Calculated properties

Crystal; Case; Method; Remark; Width of a shear domain wall in the Frenkel–Kontorova model [nm]
bilayer WSSe along the AbA BcB → AbA CaC sliding path (bottom layer Se-W-S, top layer S-W-Se, read upward); under a vertical pressure of 2 GPa, sites lettered from the bottom, anions in capitals; LDA; the same calculation in r2SCAN+rVV10 missed its lab check; 2.88